DFT results

compound  method  remark  thermochemical threshold energy at 0 K [eV]
the gas-phase dissociative ionization e⁻ + SnF3(OH) → SnF2(OH)⁺ + F + 2 e⁻  PBE0-D3(BJ)//ωB97X-D3(BJ)  not checked against measurements  13.86
the gas-phase dissociative electron attachment e⁻ + SiH2(iPr) → SiH(iPr)⁻ + H  ωB97M-V//ωB97X-D3(BJ)  not checked against measurements  2.01
the gas-phase dissociative ionization e⁻ + SnH3(SH) → SnH2(SH)⁺ + H + 2 e⁻  PBE0-D3(BJ)//ωB97X-D3(BJ)  not checked against measurements  10.27
gas-phase dissociative electron attachment e⁻ + AlH2(iPr) → AlH2 + iPr⁻  CCSD(T)//ωB97X-D3(BJ)  not checked against measurements  3.28
electron-impact ion-pair formation from gas-phase TaCl(NH2) yielding TaCl⁺ and NH2⁻  PBE0-D3(BJ)//ωB97X-D3(BJ)  not checked against measurements; a ground state's spin is unsure  11.38
appearance of Cl⁺ from gaseous Al(SiCl3)Cl2 under electron impact (co-products: Al(SiCl3)Cl + 2 e⁻)  B2GP-PLYP-D3(BJ)//ωB97X-D3(BJ)  not checked against measurements  17.75
appearance of H⁺ from gaseous GeH2Br2 under electron impact (co-products: GeHBr2 + 2 e⁻)  B2GP-PLYP-D3(BJ)//ωB97X-D3(BJ)  not checked against measurements  16.84
the gas-phase ion-pair formation e⁻ + TaF4(OiPr) → TaF3(OiPr)⁺ + F⁻ + e⁻  PBE0-D3(BJ)//ωB97X-D3(BJ)  not checked against measurements  9.09
gas-phase dissociative electron attachment e⁻ + HfCp(NMe2)3 → HfCp(NMe2)2⁻ + NMe2  ωB97M-V//ωB97X-D3(BJ)  not checked against measurements  3.94
gas-phase dissociative ionization e⁻ + ZrEtCl → ZrEt⁺ (rearranged) + Cl + 2 e⁻  B2GP-PLYP-D3(BJ)//ωB97X-D3(BJ)  not checked against measurements; a ground state's spin is unsure  11.10
gas-phase electron-impact dissociative ionization e + ReOBr → ReO⁺ + Br + 2e  r2SCAN-D4//ωB97X-D3(BJ)  not checked against measurements; a ground state's spin is unsure  12.69
dissociative electron attachment to gas-phase SiHF2Br yielding Br⁻ and SiHF2  ωB97M-V//ωB97X-D3(BJ)  not checked against measurements  0.98